Simulation summary

- Xe (xenon) (P63/mmc, hexagonal): r2SCAN+D4 energy relative to the face-centred cubic (fcc) structure 0.00 meV atom⁻¹
- Kr (P63/mmc): vdW-DF3-opt1 energy relative to the face-centred cubic (fcc) structure -0.06 meV atom⁻¹
- bcc argon: PBEsol+D3(BJ) energy relative to the face-centred cubic (fcc) structure 2.14 meV atom⁻¹